Within vdW-DF-cx, TiSi (Cmmm, No. 65) is found to have an electronic DOS in a window of about ±0.2 eV centered on the Fermi energy of 0.561 states/eV per atom and a mean Fermi velocity ⟨vF⟩ of 4.189 10⁵ m/s.